{"compound": "Rb2B2S7", "space_group": "C2/c", "method": "r²SCAN+rVV10 shifted to the HSE06 gap", "long-wavelength index of refraction": 2.04, "optical dielectric constant": 4.16, "refractive index at 589 nm": 2.10, "static electronic birefringence": 0.289, "Δn(589 nm)": 0.332, "Abbe coefficient": 22}
{"compound": "scheelite-type VGdO4", "method": "r2SCAN", "C11 [GPa]": 243, "C12 [GPa]": 125, "C13 [GPa]": 104, "C33 [GPa]": 214, "C44 [GPa]": 59.4, "C66 [GPa]": 75.6}
{"compound": "ReYLi2N4", "space_group": "#5", "method": "r2SCAN", "conduction-band density-of-states effective mass [m₀]": 2.3, "effective density of states in the conduction band at 300 K [cm⁻³]": 8.6e+19, "splitting between the lowest and second-lowest conduction bands [eV]": 0.23, "effective hole mass [m₀]": 3.1, "hole density-of-states effective mass [m₀]": 3.9, "effective DOS N_v (T = 300 K) [cm⁻³]": 1.9e+20}
{"compound": "Sc2ZrP2", "space_group": "P4/mbm", "method": "r2SCAN", "absolute value of eQV_zz/h at the zirconium nucleus [MHz]": 11.2, "highest nuclear quadrupole resonance frequency of zirconium [MHz]": 3.37, "electric field gradient V_zz at P [×10²¹ V/m²]": 2.15, "asymmetry parameter of the electric field gradient at P": 0.61}